First-principles data

[LAK] Ag1 Au1 [P6̄m2] (remark: doubtful: it includes the strain energy of another functional's geometry): energy relative to the CuPt type structure = 4.48 meV/atom
[LDA] NiCu [P-6m2] (remark: doubtful: it includes the strain energy of another functional's geometry): energy relative to the CuPt type structure = 16.92 meV/atom
[PET-OMat-S (machine-learned potential)] B2 MgSc [Pm3̄m], relaxed from Pmma: energy relative to the CuPt type structure = -56.48 meV/atom
[MEAM (force field)] MgAl [Pm-3m]: energy relative to the CuPt type structure = 1.96 meV/atom
[PBEsol] fct CoPt (remark: doubtful: it includes the strain energy of another functional's geometry): energy relative to the CuPt type structure = -57.29 meV/atom
[PET-OMAD-S (machine-learned potential)] Al1 Ta1 [P6̄m2]: energy relative to the CuPt type structure = -91.40 meV/atom
[MEAM (force field)] Ni1 Pt1 [Pm3̄m]: energy relative to the CuPt type structure = 263.9 meV/atom
[ADP (force field)] Cu1 Ta1 [Pm3̄m], atoms initially in the CsCl-type arrangement: energy relative to the CuPt type structure = -147.4 meV/atom